DFT results

In the lab, K2O (anti-fluorite, Fm-3m) shows a formation enthalpy of -86.4 kcal/mol (298 K). Within GGA-PBEsol, dipotassium monoxide (K2O) (Pnma) is found to have a formation energy of -1.05 eV per atom.

Within SevenNet-0 (machine-learned potential), Ge2Na5 (R-3m) (remark: without LO-TO splitting) is found to have a highest zone-center phonon frequency of 178 cm⁻¹.